According to SOGGA, Sn substituting for P (8-fold site) in WP2 (space group C2/m) (1 in 24) (remark: doubtful: it includes the strain energy of another functional's geometry) has a substitution energy E_sub of 1.8 eV.

According to HSE06, silicon at the gallium position (SiGa) in Zr₆AuGa (space group Pm3̄) (substituted fraction x = 1/4) has a substitution energy E_sub of -0.3 eV.

According to r²SCAN, gold at the copper position (AuCu) (site 2 of 2) in BaSrCu (space group P1) (substituted fraction x = 1/12) has a substitution energy E_sub of -1.5 eV.

According to PBEsol, bromine at the oxygen position (BrO) (site 3 of 3) in Ba₂LaRuO₆ (space group P1̄) (substituted fraction x = 1/18) (remark: not the ground state) has a substitution energy E_sub of 2.4 eV.

According to r²SCAN+D3(BJ), As substituting for S in ZrSn2S6 (space group P-31m) (1 in 18) has a substitution energy E_sub of 2.2 eV.

At the PBEsol level, hafnium at the titanium position (HfTi) (11-fold site) in Ti₂As (space group P31m) (substituted fraction x = 1/18) shows a substitution energy E_sub of 0.0 eV.

At the HSE06 level, lead at the antimony position (PbSb) in Zr₅Al₂Sb (space group Fmmm) (substituted fraction x = 1/4) (remark: doubtful: it includes the strain energy of another functional's geometry) shows a substitution energy E_sub of 1.5 eV.

According to PET-OMAD-S (machine-learned potential), aluminum at the gallium position (AlGa) (site 2 of 7) in ordered In₀.₁₂₅Ga₀.₈₇₅N (space group Pm) (substituted fraction x = 1/14) has a substitution energy E_sub of -1.7 eV.

At the PBEsol level, cadmium at the copper position (CdCu) in chalcopyrite CuGaSe₂ (space group I4̄2d) (substituted fraction x = 1/10) shows a substitution energy E_sub of 0.7 eV.

At the MACE-MPA-0 (machine-learned potential) level, phosphorus at the arsenic position (PAs) in a sheet of InAsS₃ (substituted fraction x = 1/4) shows a substitution energy E_sub of 0.3 eV.

According to r²SCAN, niobium at the hafnium position (NbHf) in ordered Hf₀.₅Zr₁.₅N (space group Cmmm) (substituted fraction x = 1/4) has a substitution energy E_sub of 0.6 eV.

At the PET-OMat-S (machine-learned potential) level, As substituting for Si in Ca2Pt6Si3 (space group P31m) (1 in 9) shows a substitution energy E_sub of 0.6 eV.

According to PET-OMat-S (machine-learned potential), antimony at the sulfur position (SbS) (site 3 of 3) in Hg₅ZnS₃Se₃ (space group P3m1) (substituted fraction x = 1/9) has a substitution energy E_sub of 1.5 eV.

At the PET-OMAD-S (machine-learned potential) level, As substituting for N in Ti3GeN2 (space group P63/mmc) (1 in 16) shows a substitution energy E_sub of 5.3 eV.

At the PBEsol level, rhenium at the indium position (ReIn) in zinc-blende InAs (space group F4̄3m) (substituted fraction x = 1/16) shows a substitution energy E_sub of 3.0 eV.

According to LDA, tellurium at the phosphorus position (TeP) in Ti₂PBi (space group P6₃/mmc) (substituted fraction x = 1/8) (remark: doubtful: it includes the strain energy of another functional's geometry) has a substitution energy E_sub of 1.9 eV.